Computed values

Q: What does GFN1-xTB (tight binding) give for GeSi3 [P-4m2]?
A: The G_Hill is 42.95 GPa, the aggregate Young's modulus Y (VRH) is 109.5 GPa, the C11 is 144.6 GPa, the C12 is 38.27 GPa, the C13 is 60.03 GPa and the C33 is 123.3 GPa.

Task: estimate the DFT-LDA result for monoclinic zinc metasilicate (ZnSiO3) [C2/m, no. 12].
Answer: Debye temperature from elastic constants 545.6 K

Q: What does EAM (force field) give for tetragonal Co2NiCu [I4/mmm, no. 139] (remark: without LO-TO splitting)?
A: The highest phonon wavenumber at q = 0 (without LO–TO splitting) is 310 1/cm.

Task: estimate the DFT (PBE) result for orthorhombic In2GaB2Sb5 [Imm2, no. 44].
Answer: crystallographic density D_x 5.732 g/cm^3, mean distance to the closest neighbouring atom 2.468 Å, lattice parameter along the a axis 4.178 Å, lattice constant b 21.16 Å, c 6.092 Å and mean B-site bond distance (CN = 4) 2.373 Å

Q: What does DFT (PBE) give for a sheet of In4SSe2Te3 (remark: doubtful)?
A: The IP is 4.55 eV.

Task: estimate the DFT (PBEsol) result for GeSiO4 [Cmmm].
Answer: hole eff. mass (directional harmonic avg.) 1.254 m₀

Task: estimate the SevenNet-0 (machine-learned potential) result for tetragonal BaCaNb2O6 [P4/mmm, no. 123].
Answer: E_f -2.74 eV per atom

Q: What does r2SCAN+rVV10 give for hexagonal Hf3P2S3 [P-62m, no. 189] (+2.4% uniaxial strain along [11-20])?
A: The electronic density of states near the Fermi level (within about 0.2 eV) is 0.126 states/eV per atom.

Task: estimate the DFT (PBE) result for monoclinic Cd6Se5Te [Cm, no. 8] (+2.25% biaxial strain in the (010) plane) (remark: doubtful: the gap is so narrow that the bands may be crossed or inverted).
Answer: calculated band gap 0.14 eV

Q: What does DFT (PBEsol) give for tetragonal LaRu2Cd2B [P4/mmm, no. 123]?
A: The lattice parameter along the a axis is 4.255 Å, the c is 5.937 Å, the crystallographic density D_x is 8.910 g/cm^3, the mean distance to the closest neighbouring atom is 2.451 Å, the shortest B–X distance (X in the first shell) is 2.127 Å and the longest B bond length in the first coordination shell is 2.127 Å.

Task: estimate the WC result for tetragonal BaCaTi2O6 [P4/mmm, no. 123].
Answer: calculated band gap 1.81 eV

Task: estimate the DFT (r2SCAN) result for tetragonal LiBaMn2F11 [I4/mcm, no. 140].
Answer: calculated E_CBM − E_VBM over the mesh k-points only (may exceed the true E_g, taken as 0 if below 0.1 eV) 2.69 eV

Task: estimate the DFT (PBEsol) result for orthorhombic Ge3SiO8 [Pmmm, no. 47] (remark: doubtful: it includes the strain energy of another functional's geometry).
Answer: E − E(Immm ordering) 9.176 meV per atom

Q: What does r2SCAN+D3(BJ) give for hexagonal thallium gallium disulfide (TlGaS2) [P-6m2, no. 187]?
A: The mean atomic volume is 24.4 Å3/atom.

Task: estimate the DFT (PBE) result for cubic Lu2CdS4 [Fd-3m, no. 227] (+0.8% biaxial strain in the (001) plane).
Answer: strain-induced change in total energy 0.615 meV per atom and average of the two in-plane principal stresses (tension taken as positive) 0.601 GPa

Task: estimate the PET-OMat-S (machine-learned potential) result for Ti2VPt [Fm-3m].
Answer: mean atomic volume 15.2 Å3/atom